DFT results

We ran r²SCAN+rVV10 on NiScInTe3 (space group Cmcm) and found that its total magnetic moment per atom is 0.00 Bohr magnetons per atom.

When NiPdNpO6 (space group P-31c) is calculated with HSE, the computed minimum direct band gap is 2.53 eV.

We ran r²SCAN+U on NiIrAsO6 (space group P-31c) and found that its ratio of bulk modulus to shear modulus is 1.99, its longitudinal wave velocity is 6.03 km s⁻¹, its shear sound velocity is 3.31 km s⁻¹, its Debye sound velocity vD is 3.69 km s⁻¹, its Debye temperature θD is 505 K and its κ_min is 1.5 W m-1 K-1.

We ran r²SCAN on CrTi3S6 (space group P-31c) and found that its max. atomic-sphere spin moment ms is 3.04 Bohr magnetons.